crystal & space group & functional & result \\
\hline
Ga$_{6}$RhSr$_{2}$ & P$\bar{3}$m1, #164 & r²SCAN & interband ε2 (0.5 eV) 73; interband ε2 (0.75 eV) 61; interband ε2 (1 eV) 58; interband ε2 (1.25 eV) 48; interband ε2 (1.5 eV) 34; interband ε2 (2 eV) 18 \\
Bi$_{5}$MnNd$_{3}$ & P6$_{3}$/mcm, #193 & r2SCAN+rVV10 & interband ε2 (3 eV) 16; interband ε2 (5 eV) 7.9 \\
ClHg$_{2}$In & Cmcm, #63 & r2SCAN+rVV10 & interband ε2 (0.5 eV) 10; interband ε2 (0.75 eV) 1.9; interband ε2 (1 eV) 0.76; interband ε2 (1.25 eV) 0.38; interband ε2 (1.5 eV) 0.66; interband ε2 (2 eV) 22 \\
As$_{6}$Hf$_{2}$ScSr$_{3}$ & C2/m, #12 & r2SCAN+rVV10 & interband ε2 (0.5 eV) 15; interband ε2 (0.75 eV) 10; interband ε2 (1 eV) 5.7; interband ε2 (1.25 eV) 12; interband ε2 (1.5 eV) 12; interband ε2 (2 eV) 12 \\
AlMg$_{8}$ & I4/mmm, #139 & r²SCAN & interband ε2 (0.5 eV) 165; interband ε2 (0.75 eV) 72; interband ε2 (1 eV) 46; interband ε2 (1.25 eV) 57; interband ε2 (1.5 eV) 30; interband ε2 (2 eV) 10 \\
Sc4Zn & I4/mmm & r²SCAN & interband ε2 (0.5 eV) 57; interband ε2 (0.75 eV) 41; interband ε2 (1 eV) 25; interband ε2 (1.25 eV) 19; interband ε2 (1.5 eV) 16; interband ε2 (2 eV) 13 \\
Ba$_{3}$Cu$_{2}$Ga$_{2}$ & C2/m, #12 & r²SCAN & interband ε2 (0.5 eV) 46; interband ε2 (0.75 eV) 36; interband ε2 (1 eV) 28; interband ε2 (1.25 eV) 25; interband ε2 (1.5 eV) 19; interband ε2 (2 eV) 14 \\
FeMo$_{2}$W & Cmmm, #65 & r²SCAN & interband ε2 (3 eV) 23; interband ε2 (5 eV) 16 \\